Relaxed structures from a DFT study of the etch step *GaF + *N + HF(g) + HF(g) → *GaF-F + *N-H + HF(g), where F is shared with Ga (HF splitting its H-F bond over GaF and N, with a second HF as the proton's relay) on GaN(0001), with three F for every four top Ga atoms

They can include metastable forms and reference structures, such as a clean host or a free molecule. Learned potentials proposed many of the starting structures, and made any amorphous part.

A slab (F9Ga48H9N48), relaxed in r2SCAN+rVV10 with the first 57 atoms held:
114
Lattice="11.0056 0 0 -5.5028 9.5311 0 0 0 25" pbc="T T F"
H 1.827 0.012 6
H -0.903 1.589 6
H 1.827 3.165 6
H 7.33 3.189 6
H 4.599 4.766 6
H 7.33 6.342 6
H 1.827 6.366 6
H -0.903 7.943 6
H 1.827 9.519 6
N 7.339 0.003 7.02
N 4.586 1.589 6.953
N 10.085 1.589 7.02
N 1.836 3.18 7.02
N 7.339 3.174 7.02
N -0.917 4.766 6.953
N 4.582 4.766 7.02
N -3.667 6.357 7.02
N 1.836 6.351 7.02
N -0.921 7.943 7.02
N 4.586 7.943 6.953
N -3.667 9.528 7.02
Ga 3.708 0.068 7.603
Ga 0.917 1.589 7.64
Ga 6.341 1.589 7.603
Ga 3.708 3.109 7.603
Ga -1.795 3.245 7.603
Ga 0.839 4.766 7.603
Ga 6.42 4.766 7.64
Ga -1.795 6.286 7.603
Ga 3.708 6.422 7.603
Ga 0.917 7.943 7.64
Ga 6.341 7.943 7.603
Ga 3.708 9.463 7.603
N 3.668 0 9.559
N 9.171 0 9.559
N 0.917 1.589 9.559
N 6.42 1.589 9.559
N -1.834 3.177 9.559
N 3.668 3.177 9.559
N 0.917 4.766 9.559
N 6.42 4.766 9.559
N -1.834 6.354 9.559
N 3.668 6.354 9.559
N -4.586 7.943 9.559
N 0.917 7.943 9.559
Ga 1.834 0 10.197
Ga 7.337 0 10.197
Ga -0.917 1.589 10.197
Ga 4.586 1.589 10.197
Ga 1.834 3.177 10.197
Ga 7.337 3.177 10.197
Ga -0.917 4.766 10.197
Ga 4.586 4.766 10.197
Ga -3.669 6.354 10.197
Ga 1.834 6.354 10.197
Ga -0.917 7.943 10.197
Ga 4.586 7.943 10.197
N 1.836 0.002 12.15
N 4.615 1.597 12.117
N 1.825 3.145 12.115
N 7.334 3.182 12.15
N -0.939 4.744 12.117
N 4.566 4.787 12.115
N -3.677 6.381 12.116
N 1.832 6.354 12.15
N -0.885 7.934 12.116
N -0.914 1.59 12.185
N 4.587 7.941 12.187
N 1.832 9.529 12.185
Ga 3.7 0 12.718
Ga 3.669 3.177 12.711
Ga 0.902 4.739 12.717
Ga 6.404 4.793 12.724
Ga -1.834 6.354 12.712
Ga 0.927 1.577 12.845
Ga 6.424 1.603 12.84
Ga 9.157 3.18 12.84
Ga 3.654 6.351 12.84
Ga 0.922 7.928 12.845
Ga -4.576 7.954 12.84
Ga 9.172 0 12.853
N 3.793 0 14.609
N 3.668 3.177 14.61
N 0.855 4.658 14.608
N 6.357 4.875 14.614
N -1.835 6.354 14.611
N 9.172 0 14.827
N 0.968 1.56 14.836
N 6.42 1.647 14.833
N 9.121 3.207 14.833
N 3.617 6.324 14.832
N 0.916 7.884 14.837
N -4.534 7.972 14.832
Ga 4.536 1.634 15.327
Ga 1.898 3.199 15.325
Ga 4.57 4.699 15.329
Ga -0.93 4.831 15.325
Ga -3.604 6.334 15.33
Ga -0.969 7.898 15.326
Ga 2.046 0 15.41
Ga 7.317 0.001 15.433
Ga -0.908 1.607 15.434
Ga 7.232 3.36 15.409
Ga 1.729 6.171 15.41
Ga 4.597 7.924 15.43
F 3.117 1.431 16.657
F 5.451 3.564 16.656
F 2.438 4.53 16.655
F 7.939 5.003 16.658
F -0.047 5.959 16.656
F -2.39 8.095 16.656
F 7.022 0.005 17.174
F -0.757 1.869 17.173
F 4.751 7.658 17.169

A slab (F10Ga48H10N48), relaxed in r2SCAN+rVV10 with the first 57 atoms held:
116
Lattice="11.0056 0 0 -5.5028 9.5311 0 0 0 25" pbc="T T F"
H 1.827 0.012 6
H -0.903 1.589 6
H 1.827 3.165 6
H 7.33 3.189 6
H 4.599 4.766 6
H 7.33 6.342 6
H 1.827 6.366 6
H -0.903 7.943 6
H 1.827 9.519 6
N 7.339 0.003 7.02
N 4.586 1.589 6.953
N 10.085 1.589 7.02
N 1.836 3.18 7.02
N 7.339 3.174 7.02
N -0.917 4.766 6.953
N 4.582 4.766 7.02
N -3.667 6.357 7.02
N 1.836 6.351 7.02
N -0.921 7.943 7.02
N 4.586 7.943 6.953
N -3.667 9.528 7.02
Ga 3.708 0.068 7.603
Ga 0.917 1.589 7.64
Ga 6.341 1.589 7.603
Ga 3.708 3.109 7.603
Ga -1.795 3.245 7.603
Ga 0.839 4.766 7.603
Ga 6.42 4.766 7.64
Ga -1.795 6.286 7.603
Ga 3.708 6.422 7.603
Ga 0.917 7.943 7.64
Ga 6.341 7.943 7.603
Ga 3.708 9.463 7.603
N 3.668 0 9.559
N 9.171 0 9.559
N 0.917 1.589 9.559
N 6.42 1.589 9.559
N -1.834 3.177 9.559
N 3.668 3.177 9.559
N 0.917 4.766 9.559
N 6.42 4.766 9.559
N -1.834 6.354 9.559
N 3.668 6.354 9.559
N -4.586 7.943 9.559
N 0.917 7.943 9.559
Ga 1.834 0 10.197
Ga 7.337 0 10.197
Ga -0.917 1.589 10.197
Ga 4.586 1.589 10.197
Ga 1.834 3.177 10.197
Ga 7.337 3.177 10.197
Ga -0.917 4.766 10.197
Ga 4.586 4.766 10.197
Ga -3.669 6.354 10.197
Ga 1.834 6.354 10.197
Ga -0.917 7.943 10.197
Ga 4.586 7.943 10.197
N 4.593 1.584 12.1
N 1.819 3.153 12.117
N 7.341 3.202 12.134
N -0.924 4.766 12.104
N 4.579 4.775 12.149
N -3.688 6.388 12.133
N -0.887 7.937 12.113
N 1.818 9.529 12.15
N 10.093 1.578 12.153
N 1.859 6.342 12.167
N 4.576 7.94 12.223
N -3.667 9.522 12.162
Ga 3.662 3.152 12.732
Ga 0.901 4.743 12.748
Ga -1.84 6.364 12.729
Ga 9.145 0.009 12.804
Ga 0.925 1.577 12.821
Ga 6.404 1.615 12.751
Ga -1.818 3.189 12.759
Ga 6.418 4.806 12.776
Ga 0.924 7.916 12.812
Ga -1.801 9.525 12.759
Ga 3.675 6.338 12.895
Ga -4.585 7.956 12.891
N 3.637 3.071 14.62
N -1.798 6.372 14.608
N 6.381 1.706 14.688
N -1.819 3.225 14.706
N 0.853 4.67 14.651
N 6.421 4.842 14.712
N -1.714 9.515 14.656
N 8.966 0.232 14.764
N 0.925 1.567 14.794
N 0.952 7.883 14.781
N 3.671 6.206 14.94
N -4.507 7.968 14.881
Ga 7.35 3.272 15.172
Ga 7.099 0.064 15.317
Ga 1.88 3.182 15.34
H 3.833 8.973 15.272
Ga 2.015 0.048 15.389
Ga -0.905 1.68 15.392
Ga 4.607 4.515 15.362
Ga -0.953 4.852 15.362
Ga 1.735 6.18 15.449
Ga -0.934 7.901 15.377
Ga 4.566 1.584 15.493
Ga -3.485 6.329 15.552
Ga 4.955 7.34 15.828
F 5.786 0.213 16.719
F 2.891 1.287 16.692
F 5.217 3.239 16.69
F 2.408 4.36 16.734
F -2.533 4.918 16.657
F 0.157 6.153 16.669
F -2.358 7.839 16.706
F 6.054 6.303 16.947
F 4.027 8.315 16.988
F -0.869 1.948 17.138

A slab (F10Ga48H10N48), relaxed in r2SCAN+rVV10 with the first 57 atoms held:
116
Lattice="11.0056 0 0 -5.5028 9.5311 0 0 0 25" pbc="T T F"
H 1.827 0.012 6
H -0.903 1.589 6
H 1.827 3.165 6
H 7.33 3.189 6
H 4.599 4.766 6
H 7.33 6.342 6
H 1.827 6.366 6
H -0.903 7.943 6
H 1.827 9.519 6
N 7.339 0.003 7.02
N 4.586 1.589 6.953
N 10.085 1.589 7.02
N 1.836 3.18 7.02
N 7.339 3.174 7.02
N -0.917 4.766 6.953
N 4.582 4.766 7.02
N -3.667 6.357 7.02
N 1.836 6.351 7.02
N -0.921 7.943 7.02
N 4.586 7.943 6.953
N -3.667 9.528 7.02
Ga 3.708 0.068 7.603
Ga 0.917 1.589 7.64
Ga 6.341 1.589 7.603
Ga 3.708 3.109 7.603
Ga -1.795 3.245 7.603
Ga 0.839 4.766 7.603
Ga 6.42 4.766 7.64
Ga -1.795 6.286 7.603
Ga 3.708 6.422 7.603
Ga 0.917 7.943 7.64
Ga 6.341 7.943 7.603
Ga 3.708 9.463 7.603
N 3.668 0 9.559
N 9.171 0 9.559
N 0.917 1.589 9.559
N 6.42 1.589 9.559
N -1.834 3.177 9.559
N 3.668 3.177 9.559
N 0.917 4.766 9.559
N 6.42 4.766 9.559
N -1.834 6.354 9.559
N 3.668 6.354 9.559
N -4.586 7.943 9.559
N 0.917 7.943 9.559
Ga 1.834 0 10.197
Ga 7.337 0 10.197
Ga -0.917 1.589 10.197
Ga 4.586 1.589 10.197
Ga 1.834 3.177 10.197
Ga 7.337 3.177 10.197
Ga -0.917 4.766 10.197
Ga 4.586 4.766 10.197
Ga -3.669 6.354 10.197
Ga 1.834 6.354 10.197
Ga -0.917 7.943 10.197
Ga 4.586 7.943 10.197
N 4.588 1.58 12.144
N 7.364 3.174 12.121
N -0.949 4.768 12.137
N 4.587 4.751 12.104
N 1.805 6.339 12.098
N 7.31 6.369 12.11
N 4.564 7.946 12.14
N -0.914 7.973 12.13
N 1.866 9.521 12.13
N -0.884 1.59 12.216
N 1.841 3.176 12.176
N -3.667 9.529 12.211
Ga 6.438 1.58 12.743
Ga 6.42 4.758 12.718
Ga 3.637 6.329 12.718
Ga -1.86 6.389 12.716
Ga 0.932 7.933 12.749
Ga -1.83 3.182 12.842
Ga 3.702 3.173 12.811
Ga 0.881 4.777 12.775
Ga 6.384 7.93 12.792
Ga 3.685 0.012 12.869
Ga 0.958 1.596 12.898
Ga 3.68 9.525 12.857
N 6.544 1.582 14.635
N 6.413 4.737 14.613
N 3.55 6.23 14.593
N -1.925 6.47 14.619
N 0.786 4.818 14.708
N 6.208 7.719 14.741
N 0.959 7.908 14.656
N 3.822 0.039 14.843
N -1.828 3.217 14.85
N 3.755 3.176 14.762
N 1.02 1.699 14.939
N 3.699 9.503 14.864
H -4.425 8.53 15.208
Ga 7.293 3.207 15.318
Ga 1.925 3.416 15.329
Ga 4.624 4.811 15.323
Ga 7.307 6.239 15.347
Ga -0.828 7.897 15.3
Ga 1.793 9.485 15.349
Ga -1.039 4.939 15.365
Ga 1.805 6.329 15.437
Ga 4.359 7.724 15.436
Ga -0.881 1.601 15.469
Ga 4.84 1.661 15.553
Ga 2.3 0.585 15.849
F -0.254 6.493 16.631
F 6.015 0.143 16.743
F 5.91 3.024 16.694
F 2.393 4.664 16.716
F -2.822 5.163 16.681
F 5.173 6.085 16.669
F 2.79 7.596 16.688
F 3.402 1.633 16.961
F -3.793 8.869 16.967
F -0.939 1.678 17.233

A slab (F10Ga48H10N48), relaxed in r2SCAN+rVV10 with the first 57 atoms held:
116
Lattice="11.0056 0 0 -5.5028 9.5311 0 0 0 25" pbc="T T F"
H 1.827 0.012 6
H -0.903 1.589 6
H 1.827 3.165 6
H 7.33 3.189 6
H 4.599 4.766 6
H 7.33 6.342 6
H 1.827 6.366 6
H -0.903 7.943 6
H 1.827 9.519 6
N 7.339 0.003 7.02
N 4.586 1.589 6.953
N 10.085 1.589 7.02
N 1.836 3.18 7.02
N 7.339 3.174 7.02
N -0.917 4.766 6.953
N 4.582 4.766 7.02
N -3.667 6.357 7.02
N 1.836 6.351 7.02
N -0.921 7.943 7.02
N 4.586 7.943 6.953
N -3.667 9.528 7.02
Ga 3.708 0.068 7.603
Ga 0.917 1.589 7.64
Ga 6.341 1.589 7.603
Ga 3.708 3.109 7.603
Ga -1.795 3.245 7.603
Ga 0.839 4.766 7.603
Ga 6.42 4.766 7.64
Ga -1.795 6.286 7.603
Ga 3.708 6.422 7.603
Ga 0.917 7.943 7.64
Ga 6.341 7.943 7.603
Ga 3.708 9.463 7.603
N 3.668 0 9.559
N 9.171 0 9.559
N 0.917 1.589 9.559
N 6.42 1.589 9.559
N -1.834 3.177 9.559
N 3.668 3.177 9.559
N 0.917 4.766 9.559
N 6.42 4.766 9.559
N -1.834 6.354 9.559
N 3.668 6.354 9.559
N -4.586 7.943 9.559
N 0.917 7.943 9.559
Ga 1.834 0 10.197
Ga 7.337 0 10.197
Ga -0.917 1.589 10.197
Ga 4.586 1.589 10.197
Ga 1.834 3.177 10.197
Ga 7.337 3.177 10.197
Ga -0.917 4.766 10.197
Ga 4.586 4.766 10.197
Ga -3.669 6.354 10.197
Ga 1.834 6.354 10.197
Ga -0.917 7.943 10.197
Ga 4.586 7.943 10.197
N -0.907 1.601 12.15
N 4.588 1.595 12.105
N 1.824 3.148 12.113
N 7.314 3.186 12.134
N -0.917 4.757 12.099
N 4.565 4.799 12.133
N -3.674 6.364 12.149
N -0.889 7.943 12.117
N 1.841 6.348 12.162
N 4.592 7.95 12.223
N -3.67 9.504 12.167
N 1.841 9.522 12.154
Ga 3.696 0.003 12.749
Ga 3.662 3.187 12.73
Ga -1.81 6.347 12.732
Ga 9.176 0.028 12.805
Ga 0.937 1.569 12.811
Ga 6.402 1.58 12.759
Ga -1.848 3.204 12.751
Ga 0.906 4.735 12.757
Ga 6.385 4.788 12.776
Ga 0.923 7.93 12.821
Ga 3.657 6.36 12.892
Ga -4.575 7.929 12.896
N 3.633 3.153 14.609
N -1.728 6.328 14.618
N 3.784 0.008 14.653
N 6.371 1.601 14.706
N 9.092 3.27 14.689
N 0.871 4.655 14.654
N 6.353 4.803 14.713
N 9.073 0.294 14.765
N 0.952 1.529 14.778
N 0.931 7.924 14.795
N 3.608 6.298 14.881
N -4.459 7.868 14.942
Ga 7.251 3.215 15.17
Ga -0.853 1.825 15.317
Ga -0.944 7.906 15.341
H 4.069 9.108 15.271
Ga 2.034 0.002 15.449
Ga 7.25 0.036 15.393
Ga 4.529 1.662 15.365
Ga 1.875 3.172 15.375
Ga -3.462 6.212 15.364
Ga 1.703 6.221 15.389
Ga -0.903 4.783 15.491
Ga 4.514 4.592 15.553
Ga 4.922 7.32 15.829
F 2.84 1.344 16.673
F -0.318 3.031 16.718
F 5.254 3.061 16.659
F 2.643 4.374 16.704
F -2.661 5.043 16.689
F 0.19 6.08 16.691
F -2.224 8.028 16.736
F 5.271 5.85 16.948
F 4.537 8.61 16.99
F 6.988 0.136 17.137

A slab (F10Ga48H10N48), relaxed in r2SCAN+rVV10 with the first 57 atoms held:
116
Lattice="11.0056 0 0 -5.5028 9.5311 0 0 0 25" pbc="T T F"
H 1.827 0.012 6
H -0.904 1.588 6
H 1.827 3.165 6
H 7.33 3.189 6
H 4.599 4.766 6
H 7.33 6.342 6
H 1.827 6.366 6
H -0.904 7.943 6
H 1.827 9.519 6
N 7.339 0.003 7.02
N 4.586 1.588 6.953
N 10.085 1.588 7.02
N 1.836 3.18 7.02
N 7.339 3.174 7.02
N -0.917 4.766 6.953
N 4.582 4.766 7.02
N -3.667 6.357 7.02
N 1.836 6.351 7.02
N -0.921 7.943 7.02
N 4.586 7.943 6.953
N -3.667 9.528 7.02
Ga 3.708 0.068 7.603
Ga 0.917 1.588 7.64
Ga 6.341 1.588 7.603
Ga 3.708 3.109 7.603
Ga -1.795 3.245 7.603
Ga 0.838 4.766 7.603
Ga 6.42 4.766 7.64
Ga -1.795 6.286 7.603
Ga 3.708 6.422 7.603
Ga 0.917 7.943 7.64
Ga 6.341 7.943 7.603
Ga 3.708 9.463 7.603
N 3.668 0 9.559
N 9.171 0 9.559
N 0.917 1.588 9.559
N 6.42 1.588 9.559
N -1.834 3.177 9.559
N 3.668 3.177 9.559
N 0.917 4.766 9.559
N 6.42 4.766 9.559
N -1.834 6.354 9.559
N 3.668 6.354 9.559
N -4.586 7.943 9.559
N 0.917 7.943 9.559
Ga 1.834 0 10.197
Ga 7.337 0 10.197
Ga -0.917 1.588 10.197
Ga 4.586 1.588 10.197
Ga 1.834 3.177 10.197
Ga 7.337 3.177 10.197
Ga -0.917 4.766 10.197
Ga 4.586 4.766 10.197
Ga -3.668 6.354 10.197
Ga 1.834 6.354 10.197
Ga -0.917 7.943 10.197
Ga 4.586 7.943 10.197
N 4.614 1.582 12.122
N 1.832 3.16 12.103
N 7.304 3.183 12.135
N -0.944 4.748 12.1
N 4.562 4.783 12.11
N -3.668 6.382 12.131
N 1.813 6.359 12.138
N -0.882 7.934 12.13
N -3.668 9.525 12.143
N 7.368 0 12.214
N -0.907 1.59 12.176
N 4.589 7.938 12.213
Ga 3.669 3.168 12.71
Ga 0.886 4.74 12.718
Ga 6.393 4.801 12.725
Ga -1.819 6.344 12.744
Ga -1.816 9.523 12.743
Ga 0.95 1.585 12.816
Ga 6.425 1.594 12.841
Ga 9.135 3.189 12.774
Ga 3.634 6.343 12.794
Ga 9.213 0.007 12.892
Ga 0.928 7.939 12.859
Ga -4.569 7.955 12.869
N 3.661 3.144 14.605
N 0.801 4.642 14.595
N 6.325 4.882 14.627
N -1.711 9.523 14.635
N 9.037 3.229 14.706
N 3.454 6.129 14.743
N -1.792 6.317 14.654
N 1.002 1.587 14.765
N 6.427 1.628 14.848
N -4.431 7.983 14.842
N 9.274 0.111 14.934
N 0.946 7.917 14.862
H 3.832 6.933 15.22
Ga 4.543 1.617 15.315
Ga -0.829 1.828 15.327
Ga 1.875 3.221 15.322
Ga -3.579 6.309 15.302
Ga -0.959 7.895 15.348
Ga 7.213 3.35 15.368
Ga 4.548 4.644 15.352
Ga -0.945 4.738 15.435
Ga 1.605 6.142 15.431
Ga 7.374 0.014 15.467
Ga 2.088 0.074 15.554
Ga 5.05 8.528 15.843
F 8.002 4.903 16.633
F 3.157 1.433 16.692
F -0.363 3.083 16.714
F 5.432 3.56 16.679
F 2.442 4.479 16.669
F 0.052 6.013 16.688
F -2.239 8.08 16.743
F 0.647 0.045 16.96
F 4.462 7.279 16.962
F 7.317 0.087 17.231
